Calculated properties

MgCdCr4Se8 (F-43m), FM state | PBEsol | net moment 0.9 μB/atom